{"compound": "Li2PtP", "space_group": "P3m1", "method": "r²SCAN", "mean atomic volume [Å3/atom]": 14.6}